{"compound": "C6H18Cl4P2Si", "space_group": "P21/c", "method": "TASK", "calculated energy gap [eV]": 5.8}
{"compound": "Ni4Ta3", "space_group": "I4/mmm", "system": "+0.8% (110) biaxial strain", "method": "HSE06 hybrid DFT", "calculated energy gap [eV]": 0.0}
{"compound": "Co3Ga2Zn2", "space_group": "R-3m", "method": "DFT (PBEsol)", "calculated energy gap [eV]": 0.0}
{"compound": "Zn3CuPt4", "space_group": "I4/mmm", "method": "rMS-RPBEl", "calculated energy gap [eV]": 0.0}